Crystal, Space group, Case, Functional, Energy released on reacting with solid Si [eV per Si atom], First-step mass gain due to Si uptake [%]
monoclinic HfO2, -, -, r²SCAN, 0.00, 0.0
LiB, P63/mmc, species: Si, r²SCAN, 0.61, 32.5